B3LYP-D4/C-PCM predicts that the second transition state in the aqueous cleavage of the B-N bond of B(NH2)2-NHB(NH2)2 (a cluster model of boron nitride) by water (3 further explicit waters, in pure water, associative path; at this point: H transfer) has a r(B–N_leaving) of 1.573 Å and an imaginary frequency magnitude of 1029 cm-1.